Computed values

SrCaMn2Bi4 (space group P4mm), +2.4% strain applied along the [100] axis | DFT-PBE (remark: not the ground state) | net magnetic moment: 1.0 μB per atom
HfTi3Si3Ge (space group Pm) | DFT-PBE | density of states within about 0.2 eV of the Fermi level: 0.357 states/eV per atom
Ta2VMoS8 (space group Pmm2) | r2SCAN+D3(BJ) | density: 5.705 g/cm³ | mean distance to the nearest neighbour: 2.413 Å | lattice constant a: 3.249 Å | lattice constant b: 12.15 Å | lattice constant c: 5.641 Å | mean distance from the V site to its 6 nearest neighbours: 2.368 Å
ordered Hf0.5Zr0.5W2 (space group F-43m), under biaxial strain of +4.5% in the (001) plane, other dimensions fixed | DFT-PBE | mean distance to the nearest neighbour: 2.904 Å | shortest distance from W to its first shell of neighbours: 2.760 Å | longest distance from W to its first shell of neighbours: 2.822 Å
SrPbF4 (space group P4/nmm), constrained to the BaPbF4 lattice | LAK | computed band gap: 4.7 eV
SbTe (space group Fm-3m) | DFT-PBEsol | density: 6.826 g/cm³ | mean distance to the nearest neighbour: 3.119 Å | lattice constant a: 6.237 Å | shortest distance from Sb to another atom: 3.119 Å
CaCdPb (space group P-62m) | DFT (LDA) | density: 7.705 g/cm³ | mean distance to the nearest neighbour: 3.029 Å | lattice constant a: 7.595 Å | lattice constant c: 4.656 Å | mean distance from the Pb site to its 9 nearest neighbours: 3.115 Å
GaSbP2 (space group P-4m2) | PET-OMAD-S (machine-learned potential) | volume: 24 Å³ per atom
Ta2O5 (space group Pmmn), +2.25% biaxial strain parallel to (010) | HSE06@PBE | computed band gap: 4.3 eV [experimental value: Ta2O5 (phase not stated): band gap = 4.0 eV (n-type)]
delta-WN (space group P-6m2), -1% uniaxial strain along [1-100] | DFT-PBEsol | computed band gap: 0.0 eV
layered perovskite K2MnF4, -0.75% strain applied along the [110] axis | SevenNet-l3i5+D3(BJ) (machine-learned potential) | volume: 17 Å³ per atom
VPBr, sheet, under an in-plane biaxial strain of -1% | DFT-HSE06 (remark: doubtful: the run may have ended in a false, metastable or unconverged electronic or spin state) | net magnetic moment: 0.3 μB per atom
Sc2TiSiO7 (space group Cm) | DFT-PBE | volume: 13 Å³ per atom
FeNiBP (space group Pm), at 8 GPa | DFT-PBE | density of states within about 0.2 eV of the Fermi level: 0.529 states/eV per atom
MoGe (space group P213) | DFT-PBEsol | volume: 15 Å³ per atom
Al3AsSb2 (space group Imm2) | GW (G0W0@PBE) | computed band gap: 1.7 eV
Fe3NiB4 (space group Imm2) | SevenNet-l3i5 (machine-learned potential) | shear modulus (Hill average): 84.37 GPa | Young's modulus (Hill average): 213.6 GPa | Poisson's ratio (Hill average): 0.266 | longitudinal speed of sound in a polycrystal: 6.158 km/s | transverse speed of sound in a polycrystal: 3.478 km/s | elastic Debye temperature: 575.4 K
ordered AlP0.5As0.5 (space group P-4m2), [100]–[001] shear strain: +4.5% | PBE0 | computed smallest direct gap: 2.761 eV
ordered AlP0.5Sb0.5 (space group R3m), under biaxial strain of +2% in the (0001) plane, other dimensions fixed | PET-OMat-S (machine-learned potential) | energy relative to the unstrained cell: 8.687 meV/atom | mean in-plane stress, positive in tension: 2.674 GPa
Cu4SnAs10 (space group R3m) | DFT (LDA) | formation energy: 0.2 eV per atom
In4GaAlN6 (space group P3m1) | DFT-PBEsol (remark: doubtful: the gap is so narrow that the bands may be inverted) | mean electron effective mass: 0.05 electron masses
ordered W0.25Mo0.75Te2 (space group Pmm2), under uniaxial strain of +2% in the [001] direction, other dimensions fixed | HSE06@PBE | computed smallest direct gap: 1.324 eV
HfSeTe, sheet | HSEsol | computed smallest direct gap: 1.272 eV
Bi4NO4Br (space group C2/m) | DFT (LDA) | hole mass (harmonic mean over directions): 0.838 m_e
ordered Ta0.4Nb0.6N (space group C2/m), under 4 GPa pressure | DFT-r2SCAN | longest distance from N to its first shell of neighbours: 2.258 Å | change in volume: -1.205 %
Pb2ZrSnO6 (space group P4mm), -2.25% biaxial strain parallel to (100) | DFT-PBEsol | computed smallest direct gap: 2.470 eV
ordered KBr0.5I0.5 (space group P4/mmm) | PET-MAD-S 1.6 (machine-learned potential) | formation energy: -1.9 eV per atom
ordered In0.5Sc0.5N (space group P3m1) | DFT-PBE | elastic constant C33: 165.3 GPa | elastic constant C44: 47.01 GPa
SnSe2 (space group Pa-3) | revPBE+D3(BJ) | energy relative to the octahedral (1T) structure: 198.9 meV/atom
RhAuSn2 (space group P-3m1) | PET-OMat-S (machine-learned potential) | formation energy: -0.3 eV per atom
Hf2CSi (space group Pmmn), at 12 GPa | DFT-PBE | density of states within about 0.2 eV of the Fermi level: 0.245 states/eV per atom
ordered LuSi0.5Ge0.5 (space group Pmn21) | DFT (LDA) | density: 9.613 g/cm³ | mean distance to the nearest neighbour: 2.662 Å | lattice constant a: 3.740 Å | lattice constant b: 7.580 Å | lattice constant c: 5.492 Å | mean distance from the Lu site to its 7 nearest neighbours: 2.900 Å